Cd3Zn3S2Te4 (Cm) was studied in r²SCAN, where its hole mass (harmonic mean over directions) equals 0.270 m_e.
CuPt-ordered AlGaAs<sub>2</sub> (+1.5% equibiaxial strain in (0001)) was studied in evGW0@r2SCAN, where its computed smallest direct gap equals 1.633 eV.
Zn<sub>5</sub>MgSe<sub>6</sub> (#156) was studied in GGA-PBEsol, where its static dielectric constant equals 9.6.
Sn<sub>2</sub>ZrTiSb<sub>2</sub> (#99) was studied in r²SCAN, where its formation energy equals -0.40 eV/atom.